DFT results

TaNb4C4 (space group #87) by r2SCAN -> shear elastic modulus 167 GPa, Young's modulus 413 GPa